compound, space group, theory, result
ReK5O6, C2/m, r2SCAN, elastic constant (C11) 89.3 GPa; elastic constant (C12) 31.7 GPa; elastic constant (C13) 25.0 GPa; elastic constant (C22) 82.8 GPa; elastic constant (C23) 9.3 GPa; elastic constant (C33) 96.5 GPa
SnAlAu2, R-3m, r2SCAN, field gradient Vzz (Al) -2.00 ×10²¹ V/m²; field gradient's asymmetry (Al) 0.00; quadrupole coupling size (Al) 7.10 MHz; highest NQR line (Al) 2.13 MHz; field gradient Vzz (Sn) -9.28 ×10²¹ V/m²; field gradient's asymmetry (Sn) 0.00